DFT results

crystal	symmetry	functional	formation energy per atom [eV per atom]
trigonal AsAl3N2P2	P3m1, trigonal	PBEsol	-0.47
orthorhombic PtFeCo6	Cmmm, orthorhombic	optPBE-vdW	0.00